DFT results

| Crystal | Symmetry | System | Method | ε_⊥ (normal to the (0001) plane) [%] |
|---|---|---|---|---|
| Ti4MgO8 | R-3m, No. 166 | under biaxial strain of +1.6% in the (0001) plane | r2SCAN meta-GGA | -1.155 |
| GaCuSe2 | P63/mmc, No. 194 | under biaxial strain of +3% in the (0001) plane | DFT (PBEsol) | -1.042 |
| WSnTe4 | P-6m2, No. 187 | under biaxial strain of +1.5% in the (0001) plane | rev-vdW-DF2 | -0.542 |
| Rh2O3 | R-3c | +0.8% biaxial strain in the (0001) plane | DFT (PBE) | -0.970 |
| w-BN | P63mc, No. 186 | under biaxial strain of -1.2% in the (0001) plane | DFT (PBE) | 0.140 |
| ordered In0.2Ga0.8N | R3m, No. 160 | under biaxial strain of -1.5% in the (0001) plane | DFT-LDA | 0.750 |
| Cu5Mo | R-3c, No. 167 | under biaxial strain of +1.5% in the (0001) plane | DFT-LDA | -1.354 |
| Sn2AlLiO6 | R3, No. 146 | under biaxial strain of +1.2% in the (0001) plane | DFT (PBEsol) | -0.744 |